Calculated properties

When AgNiIn2 [P3m1] (at 8 GPa) is calculated with DFT (PBEsol), the mean atomic volume is 17.1 A^3/atom.

We ran BEEF-vdW on Sc2MnNi2 [Immm] (remark: not the ground state) and found that its magnetic moment per atom is 0.65 μB/atom.

We ran HSE06 hybrid DFT on Co6Zn3Al2Ga [Cmmm] (on the lattice of Ir6Zn3Al2Ga) and found that its theoretical energy gap is 0.00 eV.

We ran PET-OMat-S (machine-learned potential) on Ru5Co3 [Im-3m] and found that its formation energy is 0.43 eV atom⁻¹.

When C2H4N2Se2 [P21/c] is calculated with DFT-LDA (remark: doubtful), the harmonic average of the effective mass of holes over crystal directions is 1.769 m0.

We ran HSE06 hybrid DFT on La5AgS8 [I-4] (+1.6% biaxial strain in the (100) plane, other dimensions held) and found that its theoretical energy gap is 2.53 eV.

When Ni3S [C2/m] (at 10 GPa) is calculated with DFT (PBEsol), the mean atomic volume is 10.9 A^3/atom.

When LaYSbBi [R3m] is calculated with DFT (PBEsol), the Debye temperature from elastic wave velocities is 217.5 K.